First-principles data

the gas-phase reaction SeFCl → SeCl + F was studied in ωB97M-V//PBE0-D3(BJ), where its bond dissociation enthalpy (BDE) at 298 K equals 327.3 kJ/mol, its reaction Gibbs free energy at 298 K and 1 bar equals 293 kJ/mol, its reaction Gibbs free energy at 500 K and 1 bar equals 269 kJ/mol and its reaction Gibbs free energy at 700 K and 1 bar equals 245 kJ/mol.
Within ωB97M-V//PBE0-D3(BJ), the gas-phase reaction BMe2(dmae) → BMe2 + dmae (dmae: 2-dimethylaminoethoxo) (remark: not checked against measurements) is found to have a bond dissociation enthalpy (BDE) at 298 K of 584.8 kJ/mol, a reaction Gibbs free energy at 298 K and 1 bar of 515 kJ/mol, a reaction Gibbs free energy at 500 K and 1 bar of 468 kJ/mol and a reaction Gibbs free energy at 700 K and 1 bar of 421 kJ/mol.